First-principles data

* RuTiBa4O8 [Cmmm, orthorhombic]: HSE06 hybrid DFT length of lattice vector a 5.695 Å, b lattice parameter 13.18 Å, lattice parameter c 5.692 Å, crystallographic density Dx 6.424 g/cm³, average nearest-neighbor distance 2.191 Å, minimum first-shell distance around Ba 2.743 Å
* In2Sr4N [I41/amd, tetragonal]: r2SCAN meta-GGA length of lattice vector a 5.247 Å, lattice parameter c 30.66 Å, crystallographic density Dx 4.675 g/cm³, average nearest-neighbor distance 2.782 Å; vs observed: a = 5.24, c = 30.67 Å (tetragonal), density 4.69 g/cm³ (tetragonal, calculated from X-ray cell)
* Sn4Se3SC4N4F4 [Pm], +1.5% biaxial strain in the (001) plane: r2SCAN+rVV10 length of lattice vector a 7.796 Å, b lattice parameter 4.366 Å, lattice parameter c 11.93 Å, crystallographic density Dx 3.779 g/cm³, average nearest-neighbor distance 1.704 Å, minimum first-shell distance around F 2.195 Å
* Cd5Se4Te [R3m], +0.5% biaxial strain in the (11-20) plane: HSE06 hybrid DFT length of lattice vector a 4.414 Å, lattice parameter c 54.25 Å, crystallographic density Dx 5.499 g/cm³, average nearest-neighbor distance 2.681 Å, minimum first-shell distance around Se 2.659 Å, maximum distance from Se to its first-shell neighbors 2.688 Å
* BaAl2SnO6 [P21/c], at 2.5 GPa: r2SCAN meta-GGA length of lattice vector a 5.386 Å, b lattice parameter 5.122 Å, lattice parameter c 10.46 Å, crystallographic density Dx 5.173 g/cm³, average nearest-neighbor distance 1.855 Å, average distance from the Sn site to its 6 nearest neighbors 2.086 Å
* Zr2SrBaO6 [Imm2, orthorhombic]: r2SCAN meta-GGA length of lattice vector a 5.893 Å, b lattice parameter 8.291 Å, lattice parameter c 5.906 Å, crystallographic density Dx 5.794 g/cm³, average nearest-neighbor distance 2.205 Å
* W3MoSi2 [Fmm2]: r2SCAN meta-GGA length of lattice vector a 4.902 Å, b lattice parameter 8.406 Å, lattice parameter c 8.412 Å, crystallographic density Dx 13.48 g/cm³, average nearest-neighbor distance 2.517 Å, minimum first-shell distance around W 2.549 Å
* SnAl2MgO6 [P-3m1, trigonal]: r2SCAN+D3(BJ) length of lattice vector a 3.079 Å, lattice parameter c 13.43 Å, crystallographic density Dx 4.414 g/cm³, average nearest-neighbor distance 1.874 Å
* Al3Ru4Nb [Cmmm, orthorhombic]: r2SCAN meta-GGA length of lattice vector a 6.030 Å, b lattice parameter 12.06 Å, lattice parameter c 3.060 Å, crystallographic density Dx 8.627 g/cm³, average nearest-neighbor distance 2.614 Å, minimum first-shell distance around Nb 2.659 Å
* Pt3Fe4Mn [Pm, monoclinic], +1% equibiaxial strain in (001): DFT (PBEsol) length of lattice vector a 2.680 Å, b lattice parameter 8.556 Å, lattice parameter c 4.463 Å, crystallographic density Dx 14.01 g/cm³, average nearest-neighbor distance 2.512 Å, minimum first-shell distance around Mn 2.472 Å
* C4O2Se4 [P21/c, monoclinic]: HSE06+D3 length of lattice vector a 4.180 Å, b lattice parameter 12.19 Å, lattice parameter c 8.071 Å, crystallographic density Dx 3.219 g/cm³, average nearest-neighbor distance 1.500 Å, lattice parameter β (conventional cell) 96.39 degrees
* GeBi4Se7 [P-3m1, trigonal]: r2SCAN+rVV10 length of lattice vector a 4.117 Å, lattice parameter c 22.80 Å, crystallographic density Dx 7.252 g/cm³, average nearest-neighbor distance 2.865 Å
* PdNb5TiTa [Immm, orthorhombic]: r2SCAN meta-GGA length of lattice vector a 6.477 Å, b lattice parameter 6.510 Å, lattice parameter c 6.573 Å, crystallographic density Dx 9.584 g/cm³, average nearest-neighbor distance 2.823 Å, minimum first-shell distance around Pd 2.823 Å
* GaBNSb [P3m1]: r2SCAN+rVV10 length of lattice vector a 3.259 Å, lattice parameter c 20.08 Å, crystallographic density Dx 5.836 g/cm³, average nearest-neighbor distance 1.993 Å, minimum first-shell distance around Ga 1.906 Å, maximum distance from Ga to its first-shell neighbors 3.700 Å
* Ni2Se [Cmcm, orthorhombic], -2% [001] uniaxial strain: r2SCAN+rVV10 length of lattice vector a 3.536 Å, b lattice parameter 14.63 Å, lattice parameter c 3.510 Å, crystallographic density Dx 7.185 g/cm³, average nearest-neighbor distance 2.291 Å, minimum first-shell distance around Ni 2.286 Å
* Fe8Zr2SiGe3 [Amm2, orthorhombic], ferromagnetic (100) planes stacked antiferromagnetically: r2SCAN meta-GGA length of lattice vector a 3.983 Å, b lattice parameter 9.809 Å, lattice parameter c 9.852 Å, crystallographic density Dx 7.551 g/cm³, average nearest-neighbor distance 2.460 Å